{"formula": "defect complex of N_O and H near the interface of amorphous HfO2 on amorphous InGa3Zn2O8", "case": "depth in a-InGa3Zn2O8 = 2.3 Å, relative to interface 1", "xc": "r²SCAN", "remark": "one site in one model; shallow levels aren't counted; the passivant doesn't stay bonded at the defect; includes a wider rearrangement of the stack; a more oxidized form may be more stable; its depth differs with its charge", "most stable defect charge state with the Fermi energy at the amorphous InGa3Zn2O8 valence-band edge [e]": 6, "stable charge state at the CBM of amorphous InGa3Zn2O8 [e]": 0.00}